{"compound": "the fourth transition state in the aqueous cleavage of the Si-Ge bond of Si(OH)3-Ge(GeH3)3 (a cluster model of SiGe) by water", "system": "3 further explicit waters, in pure water, associative path; at this point: H transfer", "method": "B3LYP-D4/C-PCM", "Si–Ge(leaving group) distance [Å]": 4.660, "magnitude of the imaginary wavenumber [cm⁻¹]": 1112}
{"compound": "second reaction intermediate of Si-Ge bond breaking in the wet etching of SiGe by aqueous HF2⁻ (cluster model Si(OH)2F-GeH3)", "system": "3 further explicit waters, etchant at 1 mol/L, associative path; at this point: with the bond broken and a new group on the center", "method": "B3LYP-D4/C-PCM", "Si–Ge(leaving group) distance [Å]": 4.239}
{"compound": "Int-1 of aqueous hydrolysis of Si–Ge in the SiGe model cluster SiH(GeH3)(OH)–GeH3, with NH3 as helper", "system": "3 further explicit waters, etchant at 1 mol/L, associative path; at this point: adduct", "method": "B3LYP-D4/C-PCM", "Si–Ge(leaving group) distance [Å]": 2.610}
{"compound": "second reaction intermediate of Si-Ge bond breaking in the wet etching of SiGe by aqueous OH⁻ (cluster model Si(GeH3)(OH)2-GeH3)", "system": "6 further explicit waters, etchant at 1 mol/L, associative path; at this point: with the bond broken and a new group on the center", "method": "B3LYP-D4/C-PCM", "Si–Ge(leaving group) distance [Å]": 4.254}
{"compound": "transition state 1 of the reaction in which water, aided by H3PO4, splits the Si–Ge bond of the SiGe cluster model SiH(GeH3)2-GeH3 in aqueous solution", "system": "3 further explicit waters, etchant at 1 mol/L, direct path with no adduct; at this point: Si-O forms, Si-Ge breaks and 2 H transfers", "method": "B3LYP-D4/C-PCM", "Si–Ge(leaving group) distance [Å]": 3.210, "magnitude of the imaginary wavenumber [cm⁻¹]": 68, "bond-forming Si–O distance [Å]": 1.744, "forming bond–leaving group bond angle [degrees]": 175}
{"compound": "second transition state of F⁻ attack on the SiGe model cluster Si(GeH3)(OH)F-GeH3 in aqueous solution (Si–Ge cleavage pathway)", "system": "3 further explicit waters, etchant at 1 mol/L, associative path; at this point: Si-Ge breaks", "method": "B3LYP-D4/C-PCM", "Si–Ge(leaving group) distance [Å]": 3.278, "magnitude of the imaginary wavenumber [cm⁻¹]": 32}